First-principles data

When ZrO<sub>2</sub> with the monoclinic P21/c structure, Mg acceptors on 3.12% of the cation sublattice, O-site vacancies (1.56%) providing charge compensation (clamped to the polar phase's (001) plane at -1% biaxial strain, in its own lowest orientation, one quasi-random Zr31MgO63 cell) is calculated with r2SCAN+rVV10, the mean net Bader charge of Mg is 1.77 e, the mean net Bader charge of Zr is 2.67 e and the mean net Bader charge of O is -1.34 e.
We ran r2SCAN-D4//ωB97X-D3(BJ) on the gas-phase dissociative ionization e⁻ + SiF3Cl → SiF2Cl⁺ + F + 2 e⁻ (remark: not checked against measurements) and found that its thermodynamic energy threshold E<sub>thr</sub> at 0 K is 15.41 eV.
We ran DFT (r2SCAN) on one additional O atom incorporated in an amorphous Ta<sub>50</sub>C<sub>25</sub>N<sub>25</sub> matrix (mean over cells, without zero-point energy) (remark: not checked against measurements; a most stable site has a host atom moved to another place, and a lower one may have been missed; a learned potential made the glass) and found that its dissolution energy per atom from gaseous triplet O<sub>2</sub> at the most stable site is -3.89 eV.
When gaseous MoI5 (name: molybdenum pentaiodide) is calculated with binary-encounter-Bethe (BEB) theory on Hartree-Fock orbitals with an ωB97M-V threshold (remark: not checked against measurements; Hartree-Fock's electronic state may differ from DFT's), the total EI cross section (10 eV) is 0.632 Å², the total EI cross section (12 eV) is 3.20 Å², the total EI cross section (15 eV) is 8.73 Å², the total EI cross section (20 eV) is 16.5 Å², the total EI cross section (30 eV) is 24.8 Å² and the total EI cross section (50 eV) is 29.4 Å².
When Pd substitutional at the Se site of freestanding single-layer 2H-MoSe<sub>2</sub> is calculated with r2SCAN+rVV10 + SOC (remark: such values missed their lab check), the E(-/0) - E<sub>VBM</sub> is 1.51 eV, the E<sub>CBM</sub> - E(-/0) is -0.05 eV and the defect level ε(0/-1) with respect to the vacuum level is -3.97 eV.
We ran DD-PBE0 on HSE06 geometries on interstitial Mo in monoclinic HfO2 (P21/c) (charge -1, spin 1/2, about C1 symmetry, nucleus: Hf with 7 O at 2.12 to 2.27 Å and 1 Mo at 2.53 Å, 2.53 Å from the atom with the most spin) (remark: hardly checked against measurements for such a metal; the isotropic part lacks core polarization) and found that its Hf-177 isotropic HFCC is 8.18 MHz and its b(¹⁷⁷Hf) in A∥ = a + 2b is -0.64 MHz.
When the product complex of the gas-phase reaction CoCp(CO)2 + Si(CH3)(OSiH3)3 → Co(CH3)(CO)2 + Si(OSiH3)3(cyclo[CHCHCHCHCH]) (singlet; second reactant: a molecular model of a methyl; surface modeled: a low-k organosilicate) is calculated with r2SCAN-D4//ωB97X-D3(BJ) (remark: not checked against measurements), the ΔH(298 K) relative to separated reactants is 120.7 kJ mol⁻¹.
We ran r2SCAN-D4//ωB97X-D3(BJ) on the gas-phase dissociative electron attachment e⁻ + AgBr → Ag + Br⁻ (remark: not checked against measurements) and found that its thermodynamic energy threshold E<sub>thr</sub> at 0 K is -0.49 eV.
When the aqueous cleavage of the In-O bond of In(OH)F(H2O)-OIn(OH)2(H2O) (a cluster model of In2O3) by HF2⁻ (3 further explicit waters, etchant at 1 mol/L, a path on which the metal first binds the new group) is calculated with ωB97M-V/C-PCM//B3LYP-D4 (remark: this method missed its lab check; the change with temperature is unreliable; rough, as its top isn't a saddle; the metal has fewer neighbors than in many solids, so may react far more easily than its film; the metal may hold too few waters; ωB97M-V's barriers on metals are below measured ones; forms with a further bridge, which can be much lower, were left out), the log10(k<sub>Eyring</sub>/s⁻¹) per bond at 80 °C with 1 mol/L etchant is 3.6.
We ran scalar-relativistic r2SCAN on a single gas-phase pair of neutral Ca and Tc atoms (lowest electronic state found) and found that its highest occupied molecular orbital energy at a separation of 2 Å is -3.66 eV and its highest occupied molecular orbital energy at a separation of 2.2 Å is -3.74 eV.
We ran DFT-PBEsol on HfO<sub>2</sub>:(Al,Nb) in the polar Pca2₁ phase, on 6.25% and 6.25% of cation sites respectively (stress-free, one quasi-random Hf28Al2Nb2O64 cell, uniform polarization reversal with the polar and spacer layers swapping roles) (remark: the same calculation in r2SCAN+rVV10 missed its lab check; real films switch at far lower fields) and found that its homogeneous-switching coercive field from the path's steepest slope, forward is 11.2 MV/cm and its intrinsic coercive field from max. dE/dP along the path, backward switching is 11.1 MV/cm.
We ran optB88-vdW//rev-vdW-DF2 on the reaction of Al(N(CH<sub>3</sub>)<sub>2</sub>)2* with TaF<sub>5</sub>* to form Al(N(CH<sub>3</sub>)<sub>2</sub>)2F* and TaF<sub>4</sub>* on Al-terminated Al<sub>3</sub>Ta(110) (remark: the same calculation in rev-vdW-DF2 missed its lab check) and found that its E<sub>act</sub> vs. separately adsorbed reactants is 0.06 eV.